DFT results

Formula; Symmetry; Method; Energy relative to zinc blende [meV/atom]
2H-SiC; P63mc; GFN1-xTB (tight binding); 40.90